With r2SCAN+rVV10, we obtain for InBr2F (C2/m, No. 12) an average volume per atom of 28.1 Å³/atom.
Calculations on a (111)-oriented surface of lanthanum hydride (LaH3) (Fm-3m, No. 225) with r2SCAN+rVV10 yield a surface energy of 0.80 J/m².
Calculations on the H3CO-Si-Si-F surface dimer (ε = +1%) with Quantum ESPRESSO (PBE, equivalent core) yield a Si 2p CLS (left atom) of 0.74 eV and a shift in 2p binding energy of the Si atom on the right of 0.98 eV.
Calculations on LaRh intermetallic (Pm-3m, No. 221) with PBE yield a volumetric mass density of 8.64 g/cm³, an energy relative to competing phases of 93 meV atom⁻¹, an E_coh per atom of 5.60 eV atom⁻¹ and a density of states at the Fermi level of 0.66 per eV per atom.
Calculations on a neutral N vacancy in NiThN2 (I4/mcm) with r2SCAN yield a change in net magnetic moment per vacancy of 0.00 Bohr magnetons.
With r2SCAN-D4, we obtain for LAU-type SiGeO4 containing 1 sulfur bridges an elastic stiffness under uniform volumetric strain of 25.1 GPa.
Calculations on InAs: the InAs(110) surface with 1 O and 2 S added, structure cac899 with our DFT code (PBEsol) yield an energy relative to the initial configuration of -0.10 eV.
With r2SCAN+rVV10, we obtain for a (0001)-oriented surface of wurtzite LaN (P63mc, No. 186) (remark: may be polar) a surface energy of 1.02 J/m².